{"compound": "hP12-WB2", "space_group": "P63/mmc, no. 194", "system": "F on the B site (site 3 of 3), site fraction 1/32", "method": "r2SCAN", "average DOS within approximately ±0.4 eV of the Fermi level [states/eV per atom]": 0.248}